According to r2SCAN, the point defect N_i in cubic Zn4SeS3 [P-43m] (an ordered alloy) (remark: the spin is unsure; a lower state may be missing) has a unpaired electrons (charge +1) of 2, a unpaired electrons (charge 0) of 1, a unpaired electrons (charge -1) of 0.0, a local moment on the N atom (charge +1, in its PAW sphere) of 0.64 μB and a local moment on the N atom (charge 0, in its PAW sphere) of 0.48 μB. According to RPBE on r2SCAN geometries, Pd migration by the vacancy mechanism in HfN [Fm-3m] (on N's site, paired with a vacancy of N) (remark: not checked against measurements) has a solute-vacancy binding energy (positive if they attract) of 0.03 eV. At the PBEsol level, Sb_4 cluster on monolayer MoSe2 (unreacted with the surface) (remark: the same calculation in r2SCAN+rVV10 missed its lab check) shows an energy of the heaped or upright form less the flat-lying form of -1.84 eV. According to DD-r2SCAN, Co on Mg's site in MgO [Fm-3m] (net spin 3 μB at charge 0 and 2 μB at charge -1) has a mass-weighted displacement ΔQ between the charge states (0/-1) of 1.15 amu^½ Å and a largest displacement of an atom between the charge states (0/-1) of 0.09 Å. According to transition-state theory on RPBE with r2SCAN+rVV10's prefactor, an isolated Pd adatom at the A step of stepped Cu(111) (square microfacet) (remark: the same calculation in r2SCAN+rVV10 missed its lab check on barriers; only a scale, as the barrier is under 3 kT) has a rate per path of hopping on the terrace (25 °C) of 2.5e+11 s⁻¹, a rate per path of hopping on the terrace (100 °C) of 3.8e+11 s⁻¹, a rate per path of hopping on the terrace (250 °C) of 5.9e+11 s⁻¹ and a rate per path of hopping on the terrace (400 °C) of 7.6e+11 s⁻¹. At the PBEsol level, Mg randomly substituted for Al in cubic AlRh [Pm-3m] (25.0 per 100 lattice sites, or 50% of the Al sites) shows a root-mean-square displacement of the atoms from their lattice sites of 0.06 Å and a largest principal strain against the perfect crystal at equal volume (in any cell, uncertain by up to 2 points) of 0.2 %. According to r2SCAN, B1-phase GaN with Be occupying 12.5% and Ti occupying 12.5% of cation sites (stress-free, one quasi-random Ga36Be6Ti6N48 cell) (remark: not checked against measurements) has a lattice constant a of 4.222 Å. According to r2SCAN, B1-phase AlN with Be occupying 4.17% and Zr occupying 4.17% of cation sites (stress-free, one quasi-random Al44Be2Zr2N48 cell) (remark: the same calculation in r2SCAN+rVV10 missed its lab check) has an energy relative to the wurtzite phase of 344.7 meV per formula unit.